amorphous Hf60Mg23Ti12Si5 oxide; r2SCAN+rVV10 (remark: a learned potential made the glass); Cahill-Pohl minimum thermal conductivity at 300 K 0.99 W/(m K); Cahill-Pohl minimum thermal conductivity at high temperature 1.1 W/(m K); longitudinal speed of sound 5.11 km/s; transverse speed of sound 2.66 km/s
non-crystalline SiSrAlON (24.1 at.% Si, 14.8 at.% Sr, 3.4 at.% Al, 36.9 at.% O and 20.8 at.% N); r2SCAN+rVV10 (remark: a learned potential made the glass); Cahill-Pohl minimum thermal conductivity at 300 K 1.0 W/(m K); Cahill-Pohl minimum thermal conductivity at high temperature 1.2 W/(m K); longitudinal speed of sound 5.82 km/s; transverse speed of sound 3.21 km/s